{"compound": "A15 Ti3Ir", "space_group": "Pm-3n", "method": "r²SCAN", "formation enthalpy [eV/atom]": -0.61}
{"compound": "CuSiAsS", "space_group": "R3m", "system": "(011̄8) face", "method": "r²SCAN", "remark": "may be polar", "E_surf [J m-2]": 0.70}
{"compound": "KCu3Te2", "space_group": "C2/m", "method": "r²SCAN+rVV10", "calculated density [g/cm3]": 5.90, "decomposition energy (negative if stable) [meV/atom]": 25, "atomisation energy per atom [eV/atom]": 3.44}
{"compound": "IrSi", "space_group": "P213", "method": "r²SCAN, with independent particles", "thin-film extinction coefficient (k) at λ = 365 nm": 2.11, "n_film(365 nm)": 3.64}
{"compound": "MgBe₂Te₃", "space_group": "Cmc2₁", "method": "r²SCAN+rVV10", "bulk modulus B_0 [GPa]": 52}
{"compound": "Nd₃CuSiS₇", "space_group": "P6₃", "method": "r²SCAN+rVV10", "remark": "4f moments left out", "net magnetization [Bohr magnetons per atom]": 0.00}
{"compound": "Ge₂SiAs₃", "space_group": "C2/m", "method": "ensemble Monte Carlo (on r²SCAN's valleys corrected by HSE06)", "remark": "with couplings borrowed from higher states", "electron v_d (100 kV/cm) [10⁷ cm/s]": 0.47}
{"compound": "ZnTi₃N₂", "space_group": "P6₃/mmc", "method": "r²SCAN", "formation enthalpy [eV/atom]": -1.40}
{"compound": "EuGd₂Te₄", "space_group": "P2/m", "method": "r²SCAN", "calculated density [g/cm3]": 6.33, "decomposition energy (negative if stable) [meV/atom]": 7, "atomisation energy per atom [eV/atom]": 4.50}
{"compound": "pyrochlore yttrium digermanate", "space_group": "Fd3̄m", "method": "HSE06", "lattice thermal conductivity along the most conductive direction at 300 K from the Boltzmann transport equation with HSE06 [W m-1 K-1]": 6.54}
{"compound": "CsInI2", "space_group": "P21/c", "method": "r²SCAN+rVV10", "formation enthalpy [eV/atom]": -1.12}
{"compound": "Ba₂SrThTe₇", "space_group": "Imm2", "system": "(101) face", "method": "r²SCAN+rVV10", "E_surf [J m-2]": 0.48}
{"compound": "ordered AlSb₀.₅As₀.₅", "space_group": "I4̄2d", "system": "temperature: 300, mass of: Al, mass: 69.7", "method": "Boltzmann equation in r²SCAN+rVV10, with Al's mass set to 69.7", "r2SCAN Boltzmann-transport lattice thermal conductivity κ_lat at 300 K, averaged over x, y and z, with the mass of one element artificially changed [W m-1 K-1]": 25.33, "largest eigenvalue of κ_lat (r2SCAN, phonon BTE, T = 300 K, one element's mass altered) [W m-1 K-1]": 26.06, "smallest principal component of the lattice thermal conductivity tensor at 300 K from the Boltzmann transport equation with r²SCAN and a modified mass for one element [W m-1 K-1]": 23.85, "ratio of maximum to minimum directional lattice thermal conductivity at 300 K from the Boltzmann transport equation with r2SCAN and an altered atomic mass for one element": 1.09, "κ_lat (avg., isotopically pure, 300 K, r2SCAN-BTE, mass of one element modified) [W m-1 K-1]": 25.45, "mean relative phonon linewidth at 300 K (BTE, r2SCAN, one element's mass changed) [%]": 0.45}
{"compound": "Sc₄AsSe₃", "space_group": "Pm3̄m", "method": "linear response in r²SCAN", "electron-phonon coupling strength": 0.51}
{"compound": "Li₄Sr₃Ge₂N₆", "space_group": "C2/m", "method": "r²SCANh", "low-frequency dielectric constant": 19.8}
{"compound": "Sn4TeS3", "space_group": "Pm", "method": "AMSET without the carriers' screening of phonons (r²SCAN's bands fitted to HSE06's, with spin-orbit coupling)", "AMSET electron drift mobility at T = 600 K [cm2/V·s]": 29, "peak n-type thermoelectric power factor S²σ at 600 K from AMSET [μW/(cm K²)]": 25.1, "AMSET-predicted Seebeck coefficient α at 600 K for 10¹⁹ cm⁻³ electron doping [μV/K]": -388, "peak n-type ZT at 600 K with an assumed lattice thermal conductivity": 0.69, "AMSET-calculated n-type mobility at 600 K along the axis with the second-highest mobility [cm2/V·s]": 21, "Fröhlich scattering rate for electrons in the pristine material at 600 K [per ps]": 102.5}
{"compound": "ordered MgSe₀.₅S₀.₅", "space_group": "P4̄m2", "method": "r²SCAN+rVV10", "mean atomic volume [Å3/atom]": 24.2}
{"compound": "rock-salt yttrium monotelluride", "space_group": "Fm3̄m", "method": "r²SCAN, from the optical spectrum", "free-carrier plasma energy [eV]": 5.82}
{"compound": "BaSF", "space_group": "C2/m", "method": "r²SCAN+rVV10", "calculated density [g/cm3]": 4.67, "decomposition energy (negative if stable) [meV/atom]": -26, "atomisation energy per atom [eV/atom]": 5.05}
{"compound": "Al₈SiO₁₄", "space_group": "Cm", "method": "r²SCAN", "calculated density [g/cm3]": 3.53, "decomposition energy (negative if stable) [meV/atom]": 64, "atomisation energy per atom [eV/atom]": 6.39}
{"compound": "Na2Ba3(CN2)4", "space_group": "P21/c", "method": "the Bethe-Salpeter equation (on r²SCAN's bands)", "BSE binding energy of the lowest singlet exciton [eV]": 1.221, "ΔE_ST [meV]": 76.7, "f_osc (first bright exciton, optimal polarization) [per nm³]": 0.375, "total oscillator strength per unit volume of the lowest-energy bright exciton [per nm³]": 0.12, "energy spacing from the lowest singlet exciton (S_1) to the first nondark one [meV]": 567, "first bright exciton energy above S_1 [meV]": 1146}
{"compound": "Mn₆AlSi", "space_group": "P4/mmm", "method": "r²SCAN", "calculated VBM–CBM gap [eV]": 0.00}
{"compound": "HfTaN", "space_group": "P3m1", "method": "r²SCAN", "formation enthalpy [eV/atom]": -1.22}
{"compound": "ordered Hf₀.₈Zr₀.₂N", "space_group": "I4/m", "method": "r²SCAN", "bulk modulus B_0 [GPa]": 278}